When Lu at the Mo position in α-molybdenum ditelluride (substitution level 1/8) is calculated with HSE06 (remark: doubtful: it includes the strain energy of another functional's geometry), the ΔE_sub is 0.29 eV.
We ran PBEsol on Co2Pd4Ni5 in C2/m and found that its total magnetic moment per atom is 0.75 μ_B/atom.
We ran HSE06 on HfVW2O10 in Cm and found that its largest atomic spin magnetic moment is 0.956 μ_B.
We ran HSE06 on a slab cut parallel to the (001) plane of Fe2Pt (thickness ≈ 11 Å, Ni substituted for the outermost Fe) and found that its calculated band gap is 0.00 eV.
When V4CrFe3 in P4/mmm is calculated with vdW-DF2, the DOS within ~0.4 eV of EF is 1.212 states/eV per atom, the spin polarization near EF is 33.25 % and the largest atomic spin magnetic moment is 1.207 μ_B.
We ran r2SCAN on a neutral Ge-site vacancy in SrNiGe2 in R-3m (32-atom cell, chemical potentials of the pure elements) and found that its formation enthalpy is 1.48 eV.
We ran r2SCAN on RhAsP in P1 and found that its a is 5.934 angstrom, its unit-cell parameter b is 5.953 angstrom and its cell length c is 6.024 angstrom.
We ran HSE06 on the (001) facet of MnRhP in Pnma (d_slab = 10.5 Å) and found that its total magnetic moment per atom is 1.20 μ_B/atom.